Simulation summary

PdTiZn$_{2}$ (F$\bar{4}$3m) by r2SCAN => average Bader charge of Ti 1.38 e, average Bader charge of Pd -1.20 e, average Bader charge of Zn -0.09 e